Computed values

1. rhombohedral Li2TaNbO6 [R-3, no. 148]: SCAN (remark: doubtful: it includes the strain energy of another functional's geometry) ΔHf -2.9 eV per atom
2. tetragonal SrNbO2Se [P4/mmm, no. 123]: MACE-MPA-0 (machine-learned potential) bulk modulus 100 GPa
3. CSiO4 [F-43m]: GGA-PBEsol volume per atom 13 Å^3/atom
4. rhombohedral Hf3Zr2N5 [R-3m, no. 166], (0001) biaxial strain, ε∥ = +2%, ε⊥ = 0: GGA-PBE electronic DOS in a window of about ±0.2 eV centered on the Fermi energy 0.343 states/eV per atom, half-trace of the in-plane stress tensor (compression negative) 10.80 GPa